Computed values

DFT (r2SCAN) gives the (112) face of Ca1 Ir2 Si1 Zn1 (P4/nmm, No. 129) (outermost layer Si, subsurface Ir) a change in distance of the outermost Si atoms from the slab midplane on relaxation of -0.23 Å.